At the DFT (r2SCAN) level, S-doped InAs (F-43m, 5.6×10²⁰ cm⁻³, 3.12% of As sites substituted) (ordered neutral dopants, r2SCAN+rVV10 lattice parameters of the pristine host, spin-orbit coupling neglected) (remark: not checked against measurements) shows a dopant scattering potential for electrons (rms matrix element times cell volume, between states 0.90 Å⁻¹ apart and 1.27 eV from the band edge) of 93 eV Å³. At the rev-vdW-DF2 level, Se-site Si in free-standing 2H-WSe₂ single layer (remark: such values missed their lab check) shows a transition level above valence band (0/-1) of 0.88 eV, a transition level below conduction band (0/-1) of 0.72 eV, a transition level relative to the vacuum level (0/-1) of -4.43 eV, a transition level above valence band (-1/-2) of 2.04 eV, a transition level below conduction band (-1/-2) of -0.44 eV and a transition level relative to the vacuum level (-1/-2) of -3.28 eV. According to ωB97M-V with measured sublimation enthalpies, the reaction MoHCp(CO)3(g) + 5 H2O2(g) → Mo(s) + 5 CO2(g) + 3 CO(g) + 8 H2(g) (remark: this method missed its lab check) has a reaction enthalpy at 298 K of -13.31 eV. At the rev-vdW-DF2 level, the reaction 5 TiSi(s) + Si2Cl6(g) → 7/2 TiSi2(s) + 3/2 TiCl4(g) (remark: this method missed its lab check, putting depositions too far uphill) shows an electronic reaction energy of -0.95 eV, a reaction free energy with each gas at 1 bar (200 °C) of -1.47 eV, a reaction free energy with each gas at 1 bar (300 °C) of -1.56 eV and a reaction free energy with each gas at 1 bar (400 °C) of -1.65 eV. According to r²SCAN+rVV10, N,N'-dimethyl-2,4-pentanediimine (enamine) adsorbed on α-cristobalite SiO2(101) with 4.9 single silanols per nm² (molecularly adsorbed at 0.61 per nm²) (remark: this method missed its lab check; at best metastable, as a reacted form is lower in r2SCAN+rVV10) has an adsorption energy (negative if bound) of -1.17 eV. According to transition-state theory on r²SCAN+rVV10 with PBEsol's prefactor, an isolated Ru adatom on Cu(111) with 25% Co in the top layer (remark: not checked against measurements; a lower route may have been missed; the added element's arrangement is assumed) has a rate per path of hopping in the easiest direction (25 °C) of 150 s⁻¹, a rate per path of hopping in the easiest direction (100 °C) of 16000 s⁻¹, a rate per path of hopping in the easiest direction (250 °C) of 3e+06 s⁻¹ and a rate per path of hopping in the easiest direction (400 °C) of 5.5e+07 s⁻¹. According to r²SCAN+rVV10, a 2-atom W cluster on TiN(111), with a full layer of O in the places of the next N, and H on one O in three (remark: an idealized termination; this method missed its lab check; reactions weren't searched for, so a lower one may exist) has an energy of a form that breaks surface bonds, relative to the lowest intact form of -3.26 eV. According to LAK on r²SCAN geometries, an In atom (bonded to 6 O; 3.59 Å from the defect) at an O vacancy holding two H (charge 0; as two H on metals; the missing O was bonded to 1 In, 1 Ga and 1 Zn; nearest metals Zn at 1.9 Å, Ga at 1.9 Å, In at 2.3 Å, Zn at 3.4 Å and Zn at 3.5 Å) in amorphous In-Ga-Zn-O (In:Ga:Zn = 5:1:6) (remark: such values missed their lab check, which had only other elements; a learned potential made the glass) has a quadrupole coupling C_Q of ¹¹⁵In of -297 MHz. At the r²SCAN with HSE06 band edges level, K on Si's site in diamond cubic Si in Fd-3m shows a zero phonon line (electron capture at charge +1) of 0.57 eV, a relaxation energy (electron capture at charge +1) of 0.13 eV, a mean phonon energy (electron capture at charge +1) of 28 meV, a classical barrier to nonradiative capture (electron capture at charge +1) of 0.40 eV and an emission width at 300 K (electron capture at charge +1) of 0.20 eV. At the HSE06 (relaxed in HSE06) level, oxygen vacancy in 2:1:2 amorphous In-Ga-Zn oxide (In:Ga:Zn cation ratio) (sample #7 (161 atoms), Fermi level at the CBM, relative to ½O₂) (remark: a learned potential made the glass; not checked against measurements; corrected for the glass's own relaxation) shows a formation energy at the most stable site (charge +2) of 2.02 eV. At the hybrid DFT (HSE06) level, an Al antisite on the N site in w-AlN (charge +1, spin 3/2, about C3v symmetry, nucleus: N with 4 Al at 1.86 to 1.91 Å, 3.19 Å from the atom with the most spin, mean of 6 alike) shows an isotropic ¹⁴N hyperfine coupling a of 5.28 MHz, an axial ¹⁴N hyperfine coupling b (A∥ = a + 2b) of 1.05 MHz, a net spin on the atom (in its Voronoi cell) of 0.061 electrons, a net s spin on the atom (in its PAW sphere) of 0.006 electrons and a net p spin on the atom (in its PAW sphere) of 0.037 electrons. At the rev-vdW-DF2 level, Hdmap adsorbed on Al-terminated θ-CuAl2(001) (Hdmap: 1-dimethylamino-2-propanol) shows a shortest bond from adsorbate O to surface Al of 2.03 Å, a shortest bond from adsorbate N to surface Al of 2.28 Å, a longest C-C bond length within the adsorbate of 1.53 Å, a C-O bond length within the adsorbate of 1.47 Å and a longest C-N bond length within the adsorbate of 1.49 Å. According to r²SCAN-D4//ωB97X-D3(BJ), the gas-phase dissociative electron attachment e⁻ + Zr(NMe2)(OH) → Zr(NMe2)⁻ + OH (remark: not checked against measurements; a ground state's spin is unsure) has a thermochemical threshold energy at 0 K of 4.91 eV. At the ωB97M(2)//PBE0-D3(BJ) level, the gas-phase reaction Al(N(CH3)2)2Br → Al(N(CH3)2)(CH3N)Br + CH3 (remark: not checked against measurements) shows a reaction enthalpy at 298 K of 371.5 kJ/mol. At the DFT (r2SCAN) level, oxygen vacancy in amorphous mixed In–Zn oxide, metal ratio In:Zn = 5:1 (sample #7 (174 atoms), Fermi level at the CBM, relative to ½O₂) (remark: a learned potential made the glass; not checked against measurements) shows a formation energy at the most stable site (charge 0) of 2.82 eV. At the r²SCAN+rVV10//rev-vdW-DF2 level, TiBr₄ bound to the Si-terminated (210) face of TiSi (unit cell with b < c < a) (remark: the same calculation in rev-vdW-DF2 missed its lab check) shows an adsorption energy (negative if bound) of -2.50 eV and a formation energy (against Ti(s), HBr(g) and H2(g)) of -7.67 eV. At the CCSD(T)//ωB97X-D3(BJ) level, the gas-phase dissociative electron attachment e⁻ + GeMe(OH)2 → Ge(OH)2 + CH3⁻ (remark: not checked against measurements) shows a thermochemical threshold energy at 0 K of 0.91 eV. At the LAK on r²SCAN geometries level, a Ga atom (neighbours O at 1.85, 1.95, 1.97 and 2.01 Å; nearest metal Ga at 2.88 Å; 1.67 Å from the defect) with the most spin in its sphere at an O vacancy (charge +1; the missing O was bonded to 3 Ga; nearest metals Ga at 1.7 Å, Ga at 1.9 Å, Ga at 2.5 Å, Ga at 3.0 Å and Ga at 3.5 Å) in non-crystalline Ga₂O₃ (remark: not checked against measurements; a learned potential made the glass; the isotropic part lacks core polarization; this form is never the stable one in HSE06) shows an isotropic ⁶⁹Ga hyperfine coupling of 1373 MHz, a principal ⁶⁹Ga hyperfine value (smallest in size) of 1314 MHz, a principal ⁶⁹Ga hyperfine value (middle in size) of 1317 MHz and a principal ⁶⁹Ga hyperfine value (largest in size) of 1488 MHz. At the r²SCAN+rVV10 level, Sb-doped layered hexagonal GaN (8.33% of cation sites, layers held flat) (no applied stress, one SQS realization with cell contents Ga₄₄Sb₄N₄₈) shows a volume per cation site of 23.23 Å³ and a c/a ratio of 1.408. At the ωB97M-V/SMD//B3LYP-D4 with no outer waters level, the aqueous conversion of [Hf(SO3)(OH)2(H2O)3] (pentagonal bipyramidal, singlet, ligand bound by 2 O) to [Hf(SO3)(OH)2(H2O)2] (octahedral, singlet, ligand bound by 2 O) (balanced by liquid water; ligand, in any protonation state: sulfite) (remark: not checked against measurements) shows a standard Gibbs energy change at 25 °C of -2.4 kJ/mol. According to hybrid DFT (HSE06), Li on Ge's site in zinc-blende GeSi in F-43m (remark: not converged with the cell's size; may be too deep) has a transition level above valence band (-1/-2) of 0.77 eV and a transition level below conduction band (-1/-2) of 0.32 eV. According to DFT-PBEsol, a single Mo adatom on Ir(111) under 3% of biaxial compression (remark: not checked against measurements) has a hopping diffusion barrier in the easiest direction of 0.466 eV. According to B3LYP-D4/C-PCM, the fourth transition state in the aqueous cleavage of the Si-O bond of SiF3-OB(OH)2 (a cluster model of borosilicate glass) by F⁻ (3 further explicit waters, etchant at 1 mol/L, associative path; at this point: Si-O breaks) has a Si-O distance (bond to the leaving group) of 2.841 Å and a magnitude of the imaginary frequency of 51 cm-1. According to r²SCAN with a full core hole, an O atom (neighbours Zn at 1.99 Å (which has 4 O), In at 2.15 Å (4 O), In at 2.18 Å (5 O), In at 2.34 Å (6 O); 1.94 Å from the defect) at an O vacancy (charge +2; the missing O was bonded to 2 In and 2 Zn; nearest metals Zn at 2.0 Å, In at 2.2 Å, In at 2.5 Å, Zn at 2.6 Å and Ga at 3.1 Å) in non-crystalline InGaZnO₄ (1 eV smearing, energy calibration from the experimental ZnO peak position) (remark: such values missed their lab check; a learned potential made the glass; includes a lasting rearrangement of the glass) has an onset of the O K-edge absorption (where the cross-section reaches 0.25 Mb) of 531.61 eV, a centroid of the O K-edge absorption (over 528 to 548 eV) of 538.20 eV, a peak energy of the O K-edge absorption (1st of 3 peaks) of 532.9 eV, a peak energy of the O K-edge absorption (2nd of 3 peaks) of 538.1 eV and a peak energy of the O K-edge absorption (3rd of 3 peaks) of 545.2 eV. At the binary-encounter-Bethe (BEB) theory on Hartree-Fock orbitals with an ωB97M-V threshold level, gaseous TiF4(NMe3) (name: tetrafluoro(trimethylamine)titanium) (remark: not checked against measurements; Hartree-Fock's electronic state may differ from DFT's) shows a total electron-impact ionization cross section at 100 eV of 15.6 Å², a total electron-impact ionization cross section at 200 eV of 13.7 Å², a total electron-impact ionization cross section at 500 eV of 8.71 Å² and a total electron-impact ionization cross section at 1000 eV of 5.47 Å². According to binary-encounter-Bethe (BEB) theory on Hartree-Fock orbitals with an ωB97M-V threshold, gaseous SiH2(tBu) (name: (tert-butyl)dihydridosilicon) (remark: not checked against measurements) has a total electron-impact ionization cross section at 8 eV of 0.0425 Å², a total electron-impact ionization cross section at 10 eV of 0.410 Å², a total electron-impact ionization cross section at 12 eV of 0.844 Å², a total electron-impact ionization cross section at 15 eV of 2.16 Å², a total electron-impact ionization cross section at 20 eV of 5.50 Å² and a total electron-impact ionization cross section at 30 eV of 10.4 Å². At the hybrid DFT (HSE06) level, Bi substituting for Hf in monoclinic HfO₂ in P2₁/c, #14 (N↑ − N↓ equivalent to 1 μB at q = 0 and 0 μB at q = -1) (remark: one charge is never the lowest (negative U)) shows a transition level above valence band (0/-1) of 1.95 eV and a transition level below conduction band (0/-1) of 3.77 eV. At the rev-vdW-DF2//r²SCAN+rVV10 level, the etch step (*N)3Si(NH2) + HF(g) → (*N)2SiF(NH2) + *NH (HF breaking the Si-N back bond) on a-Si₃N₄ with 4.3 NH₂/nm² and 4.3 NH/nm² (Si site with initial Si-N bond lengths of 1.73, 1.73, 1.79 and 1.79 Å, cleavage of the 1.79 Å bond, 1.16 nm² surface cell) (remark: r2SCAN+rVV10 missed its lab check on barriers; its edge-sharing tetrahedra may be unusually reactive; one patch of a glass that a learned potential made; one site of one small amorphous model; the surface is metastable, as it has a lower form) shows an activation barrier (from the adsorbed state) of 0.61 eV, a transition-state energy (relative to the separated reactants) of -0.11 eV and a reverse barrier of 1.49 eV. According to hybrid DFT (HSE06), La at Hf's lattice site in an m-HfO₂(010) stack between TiN(001) electrodes (6-fold O-coordinated site in m-HfO₂, 4.5 Å from the electrode's outermost plane at interface 1, 9.4×10¹³ cm⁻²) (remark: one site in one model; the defect moves or rebonds away from this site) has a charge state at the electrode's Fermi level of -1 e, a number of Bader electrons that the electrode gains from the defect of -0.51, a length of the La atom's shortest bond, to O of 2.28 Å and a Bader charge of the La atom of 2.26 e. At the RPBE//r²SCAN+rVV10 level, the reaction OH(surface) + HCl(g) → Cl(surface) + H2O(g) on hydroxylated bixbyite Y₂O₃(111) surface bearing 3.1 bridging OH/nm², after 3.1 OH/nm² were substituted by Cl (surface unit cell of 1.94 nm²) (remark: not checked against measurements) shows a mean reaction energy (from zero up to this coverage) of -0.59 eV and a mean reaction energy (from 2.1 per nm² up to this coverage) of -0.23 eV. At the DFT (r2SCAN) level, the SISF on (111) in Pt₃Ti in Pm3̄m, #221 (fault vector 1/3[1̄1̄2]) (remark: rough) shows an expansion normal to the fault of 0.01 Å. According to r²SCAN+rVV10, one triplet O2 molecule in hydrogenated amorphous silicon nitride (SiN:H) with 20% H (modelled as Si44N62H26) (at one cell's bottleneck, in a ring of 9 Si and 9 N atoms, centred 1.79 Å from the nearest atom of the undisturbed glass, closest contact O to H 1.99 Å) (remark: not checked against measurements; the glass is a bond-switching model; the search can miss sites where the gas takes an electron or reacts; for the intact gas, which may also react with the glass) has a barrier to permeation (highest point of the easiest path through the glass, relative to the free gas) of 0.73 eV, a barrier to diffusion (highest point of the easiest path through the glass, relative to the lowest site) of 1.07 eV and a zero-point correction to the barrier to permeation of 0.04 eV.